PBEsol+U gives AlWO4 in Cmmm an ε(0) of 22.0. r²SCAN+rVV10 gives InAlSb2 in R3m a constant-volume specific heat (Cv, 298 K) of 0.244 J/(g K).